Within r2SCAN, orthorhombic Ti2AgAl3 (No. 65) ((010) in-plane biaxial strain of +1.5%) is found to have a lattice parameter a of 4.013 Å, a unit-cell edge length b of 12.27 Å, a c lattice constant of 3.980 Å, a ρ_calc of 4.822 g/cm3, an average nearest-neighbor distance ⟨dNN⟩ of 2.818 Å and a minimum first-shell coordination distance d_min of Ag of 2.826 Å.
Within HISS, rhombohedral Mo2Si3C5 (No. 160) (-1.5% axial strain in the [0001] direction) is found to have a volume of 11.0 Å^3/atom.
tetragonal CoNi8 (No. 139) was studied in PBEsol, where its volume equals 10.4 Å^3/atom.
Within GFN1-xTB (tight binding), trigonal Ga4P2AsSb (No. 156) (same cell size and shape as Al4P2AsSb) (remark: without LO-TO splitting) is found to have a highest-frequency Γ mode without LO–TO splitting of 373 cm⁻¹.
ScLaAgCu (F-43m) was studied in r2SCAN+SOC, where its DOS near EF (about ±0.2 eV) equals 0.768 states/eV per atom.
monoclinic BiScS3 (No. 11) was studied in MACE-MPA-0 (machine-learned potential), where its enthalpy of formation equals -1.14 eV atom⁻¹.
tetragonal MnCrAl (No. 129) was studied in optB88-vdW+SOC, where its DOS near EF (about ±0.2 eV) equals 0.838 states/eV per atom.
tetragonal CdHg2Zn2Se5 (No. 119) was studied in r2SCAN (remark: without LO-TO splitting), where its highest-frequency Γ mode without LO–TO splitting equals 214 cm⁻¹.